DFT results

compound & symmetry & functional & remark & result \\
\hline
PdAg4Sn intermetallic & No. 12 & DFT-r2SCAN & metallic, and in good metals electrons carry most of the heat & ratio of bulk modulus to shear modulus 4.64; compressional wave velocity 3.65 km/s; shear-wave speed cs 1.49 km/s; average acoustic velocity 1.69 km/s; characteristic Debye temperature Θ 193 K; minimum lattice contribution to the thermal conductivity 0.54 W/m-K \\
yttrium rhodium germanide (YRh3Ge2) & No. 74 & DFT-r2SCAN & - & bulk modulus 168 GPa \\
AgAl7 intermetallic & No. 166 & DFT-r2SCAN & - & width of the hyperbolic frequency range 0.00 eV; mean imaginary part of the interband dielectric function from 800 to 2500 nm 101 \\
Rh2IrAu intermetallic & No. 123 & DFT-r2SCAN & - & (ρλ)_max (worst transport axis) 8.76 ×10⁻¹⁶ Ω m² \\
Li4Ni3Mn(PO4)4 & Pm & r2SCAN+U & - & electron DOS mass mde 8.7 m₀; conduction band effective density of states Nc at 300 K 6.5e+20 cm⁻³; energy separation to the next conduction band of the same spin 0.03 eV; separation between Ec↑ and Ec↓ 0.05 eV; mdh* 17 m₀; valence band effective density of states Nv at 300 K 1.7e+21 cm⁻³ \\
iridium gallium boride (Ir2GaB2) & No. 139 & DFT-r2SCAN & - & calculated E_gap with SO coupling 0.00 eV \\
strontium bismuth aluminum oxide (Sr6Bi2Al12O27) & No. 146 & DFT-r2SCAN & - & ΔEf -3.1 eV atom⁻¹ \\
Ba3In3Sn8 & Immm & DFT-r2SCAN & - & DOS at the Fermi level (SOC included) 0.38 per eV per atom \\
sodium europium fluoride (Na3EuF7) & No. 8 & DFT-r2SCAN & - & shortest Eu–F bond length 2.16 angstrom; shortest Na–F bond length 2.27 angstrom \\
Nb3Se2Te4 & No. 156 & r2SCAN+rVV10 & - & size of the spin moment per niobium atom with spin-orbit interaction included 0.52 μB \\
RbMnAs2O7 & P-1 & r2SCAN+U & - & Neel temperature 30 K; T_MFA 41 K; Curie–Weiss temperature 4.6 K; bandwidth of the spin-wave dispersion 8.3 meV; largest spin-wave velocity 2.1 km/s; lowest spin-wave speed c_min 1.2 km/s \\
MgZn6Ga2 intermetallic & No. 71 & DFT-r2SCAN & - & width of the hyperbolic frequency range 0.00 eV; mean imaginary part of the interband dielectric function from 800 to 2500 nm 94 \\
CaMnOS & No. 36 & DFT-r2SCAN & - & elastic constant C44 25.8 GPa; elastic constant C55 27.7 GPa; elastic constant C66 42.0 GPa \\
cobalt plutonium oxide (CoPuO4) & No. 65 & r2SCAN+U & - & shortest Pu–O bond length 1.91 angstrom; shortest Co–O bond length 1.95 angstrom \\
TiVIr2 intermetallic & No. 63 & DFT-r2SCAN & - & DOS at the Fermi level (SOC included) 0.53 per eV per atom; cohesive energy including spin-orbit coupling 6.31 eV atom⁻¹ \\
C13H13BrN2O3 & No. 2 & r2SCAN+rVV10 & - & n(C 2p) per atom summed over filled states 2.7; normalized first moment of the occupied C 2p projected density of states about the VBM -4.73 eV; n(H 1s) per atom summed over filled states 0.6; normalized first moment of the occupied H 1s projected density of states about the VBM -5.16 eV; n(O 2p) per atom summed over filled states 4.3; normalized first moment of the occupied O 2p projected density of states about the VBM -3.79 eV \\
YMg14Ti intermetallic & No. 6 & DFT-r2SCAN & - & elastic shear modulus 19.8 GPa; Young's modulus 51.0 GPa; transverse contraction ratio 0.29; mass per unit volume 2.16 g/cm3; K 40.4 GPa; universal elastic anisotropy (AU) 4.3 \\
europium palladium antimonide (EuPdSb) & No. 62 & DFT-r2SCAN & - & atomic volume 24 Å³ per atom \\
V2Zn3 intermetallic & No. 139 & DFT-r2SCAN & - & ΔEf -0.1 eV atom⁻¹ \\
Rb3La2CeO6 & C2/m & r2SCAN+U & - & μ_Ce 0.93 μB \\
ordered Ba0.3Ca0.7 & No. 12 & DFT-r2SCAN & metallic, and in good metals electrons carry most of the heat & ratio of bulk modulus to shear modulus 1.80; compressional wave velocity 3.17 km/s; shear-wave speed cs 1.79 km/s; average acoustic velocity 1.99 km/s; characteristic Debye temperature Θ 162 K; minimum lattice contribution to the thermal conductivity 0.28 W/m-K \\
O2Te & No. 5 & DFT-r2SCAN & - & n(Te 5s) per atom summed over filled states 1.4; normalized first moment of the occupied Te 5s projected density of states about the VBM -8.12 eV; n(Te 5p) per atom summed over filled states 1.9; normalized first moment of the occupied Te 5p projected density of states about the VBM -4.27 eV; n(O 2p) per atom summed over filled states 5.0; normalized first moment of the occupied O 2p projected density of states about the VBM -2.66 eV \\
C7H9NO & No. 14 & r2SCAN+SOC & - & hole-band spin splitting 0.00 meV; spin-splitting coefficient αVB 0.00 eV Å; spin splitting of the conduction band 0.00 meV; k-linear conduction-band spin-splitting coefficient 0.00 eV Å \\
neodymium thulium sulfide (NdTm3S6) & No. 11 & DFT-r2SCAN & - & electron DOS mass mde 0.78 m₀; conduction band effective density of states Nc at 300 K 1.7e+19 cm⁻³; energy difference between the first and second conduction bands 0.63 eV; effective mass of a hole (m*h) 0.73 m₀; mdh* 0.98 m₀; valence band effective density of states Nv at 300 K 2.4e+19 cm⁻³ \\